At the PBEsol on r²SCAN geometries level, Ca solute in trigonal W2C (tungsten carbide) (space group #162) (chemical potentials bounded by the elemental phases or spontaneous vacancy formation, competing compounds not considered) (remark: the same calculation in r2SCAN missed its lab check) shows an equilibrium E_a for W-vacancy-assisted diffusion from the ground-state site, W-rich of 4.99 eV and a C-rich equilibrium activation enthalpy of diffusion via V_W, with its most stable site as the zero of energy of 4.89 eV.